When the recoil ejection of Al from the surface of bare α-Al2O3(0001) (kick along the outward normal to the Al atom, which has 6 Al-O bonds to the surface and lies 1.01 Å below the highest atom, 1.37 nm² cell at 0 K, one trajectory after a recoil of 25.2 eV) is calculated with r2SCAN molecular dynamics, the Al rise (t = 4.08 fs) is 0.54 Å, the Al rise (t = 8.41 fs) is 1.08 Å, the Al rise (t = 12.19 fs) is 1.52 Å, the Al rise (t = 17 fs) is 2.06 Å, the Al rise (t = 21.4 fs) is 2.51 Å and the Al rise (t = 27.4 fs) is 3.04 Å. When the recoil ejection of Al from the surface of (110) face of RuAl with no adsorbed species (kick along the outward normal to the Al atom, which has 6 Al-Ru and 4 Al-Al bonds to the surface and lies 0.01 Å below the highest atom, 1.00 nm² cell at 0 K, one trajectory after a recoil of 7.821 eV) is calculated with r2SCAN molecular dynamics, the Al rise (t = 7.29 fs) is 0.54 Å, the Al rise (t = 15 fs) is 1.08 Å, the Al rise (t = 22 fs) is 1.52 Å, the Al rise (t = 31.51 fs) is 2.05 Å, the Al rise (t = 42.53 fs) is 2.59 Å and the Al rise (t = 52.99 fs) is 3.03 Å. We ran r2SCAN molecular dynamics on the recoil ejection of Al from the surface of clean Al(100) (kick along the outward normal to the Al atom, which has 8 Al-Al bonds to the surface and is outermost, 1.27 nm² cell at 0 K, one trajectory after a recoil of 4.473 eV) and found that its Al rise (t = 9.34 fs) is 0.52 Å, its Al rise (t = 19.43 fs) is 1.06 Å, its Al rise (t = 28.42 fs) is 1.51 Å, its Al rise (t = 40.16 fs) is 2.04 Å, its Al rise (t = 53.35 fs) is 2.58 Å and its Al rise (t = 65.9 fs) is 3.02 Å.